DFT results

BaN2 (space group C2/c)
functional: DFT (r2SCAN)
ΔE$_f$: -0.66 eV per atom
observed: formation enthalpy -0.593 eV/atom (298 K)

TiCoSi (space group P$\bar{6}$2m), [11$\bar{2}$0] axis strained uniaxially by +2.4%
functional: DFT (LDA)
electronic density of states near the Fermi level (within about 0.2 eV): 0.796 states/eV per atom
E$_{strain}$: 5.935 meV per atom
applied uniaxial stress (σ > 0 for tension): 5.745 GPa

La$_4$N$_2$O$_3$ (space group C2/m)
functional: DFT (r2SCAN)
remark: doubtful
harmonic average of the effective mass of holes over crystal directions: 1.360 m_0

Mg$_2$LaPd$_2$ (space group Fmmm)
functional: hybrid DFT (HSE06)
mean atomic volume: 21.7 Å^3/atom

Pb$_2$CdS$_2$Se (space group Cm)
functional: DFT-PBEsol
mean atomic volume: 25.6 Å^3/atom

LaAgO$_2$ (space group P6$_3$/mmc)
functional: DFT-PBEsol
calculated minimum vertical band gap: 2.995 eV

La$_2$Ti$_4$Pd$_3$Rh (space group Amm2)
functional: DFT-PBEsol
remark: doubtful: it relaxed to a cell whose proportions differ from the given one's by over 8%
v$_L$ (polycrystal): 4.609 km/s
transverse elastic wave velocity in the polycrystal: 2.127 km/s
elastic-constant Debye temperature T$_D$: 263.0 K

NaTlS5 (space group Cm)
functional: DFT (r2SCAN)
remark: without LO-TO splitting
ω$_{max}$(Γ): 488 cm-1